r2SCAN+U run on Ba2CaFeO6 in Fm-3m finished: rms displacement along one axis at 298 K (Ba) = 0.087 Å, rms displacement along one axis at 298 K (Ca) = 0.069 Å, rms displacement along one axis at 298 K (Fe) = 0.062 Å, rms displacement along one axis at 298 K (O) = 0.093 Å